Computed values

Formula  Case  Functional  Remark  Core-level Mo 3d5/2 binding energy (from the Fermi level, calibrated to one measured line) [eV]  Core-level Mo 3d5/2 binding-energy shift (relative to the substrate's own line) [eV]  Initial-state part of the Mo 3d5/2 shift (relative to the substrate's own line) [eV]  Final-state (screening) part of the Mo 3d5/2 shift (relative to the substrate's own line) [eV]
clean Mo(110)  surface Mo atom (bonded to H and 10 Mo, and to C of the adsorbate; level with the adsorbate-free surface's top heavy atom) beside the adsorbed product of the step Et* → CH2=CH2* + H* (earlier: Et is adsorbed alone), θ = 0.89 nm⁻²  r2SCAN ΔSCF on r2SCAN+rVV10 geometries  the product may have lower forms  227.73  -0.17  -0.04  -0.13